{"formula": "tetragonal RuTi2Zr", "sg": "P4/mmm", "xc": "r2SCAN", "average Bader charge of Zr [e]": 0.01, "average Bader charge of Ti [e]": 0.88, "average Bader charge of Ru [e]": -1.78}